First-principles data

Q: What does r2SCAN+rVV10 give for tetragonal Ca4NTe2 (I4/mmm, No. 139)?
A: The maximum ρλ over the transport axes is 90.9 ×10⁻¹⁶ Ω m².

Q: What does r2SCAN+rVV10 give for LiLaCl4 (I41/a)?
A: The heat of formation is -2.60 eV per atom.

Task: estimate the r2SCAN+rVV10 result for Rb2PbSnBi2 (P3m1).
Answer: minimum Sn–Bi interatomic distance 3.01 Å, minimum Pb–Bi interatomic distance 3.05 Å and minimum Rb–Bi interatomic distance 3.67 Å

Q: What does r²SCAN give for orthorhombic InNi2Ca2 (Cmmm, No. 65)?
A: The spontaneous magnetization is 0.020 T and the spin polarization at E_F is -6 %.

Q: What does r²SCAN give for hexagonal In2ZnIr (P63/mmc, No. 194)?
A: The computed energy band gap is 0.00 eV.

Task: estimate the r²SCAN result for monoclinic Pu2CeRb3O9 (Cm, No. 8).
Answer: electron mass 11° off the a-axis 10 m₀, electron effective mass at 11° from c* 14 m₀ and electron effective mass along the b axis 29 m₀

Task: estimate the r²SCAN result for orthorhombic In4Mg3Sr2 (Cmce, No. 64).
Answer: imaginary part of the interband dielectric function at 3 eV 9.0 and imaginary part of the interband dielectric function at 5 eV 3.2

Q: What does r²SCAN give for Ca2Ni3PtSi4 (P-4m2)?
A: The density of states at the Fermi level is 0.47 per eV per atom.